Calculated properties

With r2SCAN, we obtain for a neutral Ir vacancy (site 2 of 3) in La2VIr4Si3 in P-4m2 (30-atom cell) a density of states within about 0.4 eV of the Fermi energy of 0.610 states/eV per atom, an electron spin polarization in an energy window around E$_{F}$ of -6.95 %, a total magnetic moment per cell of 3.257 μ_B and a largest on-site spin moment of 1.028 μ_B.